First-principles data

rev-vdW-DF2 run on H2(ads) → 2 H(ads) on Mo(110) with 7.1 preadsorbed F atoms per nm², surface cell area 1.12 nm² (remark: this method missed its lab check on clean surfaces' barriers; the saddle has no imaginary mode on a rigid slab; the saddle is mainly another motion than the bond's breaking) finished: Ea,rev (from separately adsorbed products) = 0.87 eV, transition-state level on the energy profile, with the gas-phase reactant as zero = -0.02 eV, transition-state energy relative to that on the clean surface, both referenced to the gas phase = 0.32 eV
r2SCAN+rVV10//rev-vdW-DF2 run on the reaction Si2H6* → SiH3SiH2* + H* on Rh(111) precovered with 4.0 Cl per nm², 1.01 nm² cell (remark: the same calculation in rev-vdW-DF2 missed its lab check on clean surfaces' barriers; a bond is so stretched that an adsorbate may be little more than its pieces; an adsorbed state may be short-lived; the saddle is mainly another motion than the bond's breaking; the slab's lower magnetic state isn't used; the top lies below the separated reactants or products) finished: Ea,rev (from separately adsorbed products) = 3.75 eV
RPBE//rev-vdW-DF2 run on the reaction SiH2Cl2* → SiHCl2* + H* on Si-terminated C54-TiSi2(111) precovered with 10.3 Cl per nm², 1.36 nm² cell (remark: the surface itself rearranges; the layer rearranges into a higher form than its reference, and a lower one may exist; an adsorbed state may be short-lived; the layer rearranges into a lower form than its reference; the layer has a lower arrangement that the search missed; counts from the reactant's rearranged layer; the top may be too high, as its layer is in a higher form than the reactant's; may include a further rebuilding of the surface) finished: Ea,rev (from separately adsorbed products) = 1.59 eV
RPBE//rev-vdW-DF2 run on CH2C(C)CH* → CH2CC* + CH* on CN-precovered Ru(0001) (3.9 CN/nm²), surface cell area 1.02 nm² (remark: the layer rearranges into a higher form than its reference, and a lower one may exist) finished: Ea,rev (from separately adsorbed products) = 0.84 eV
rev-vdW-DF2 run on H transfer to the surface (SiH3Cl* → SiH2Cl* + H*) on the Si-terminated (112) slab of tetragonal MoSi2 with a preadsorbed F layer of 14.5 atoms nm⁻², surface cell area 1.24 nm² (remark: this method missed its lab check on clean surfaces' barriers; the surface itself rearranges; the layer rearranges into a higher form than its reference, and a lower one may exist; the layer has a lower arrangement that the search missed; may include a further rebuilding of the surface) finished: Ea,rev (from separately adsorbed products) = 1.38 eV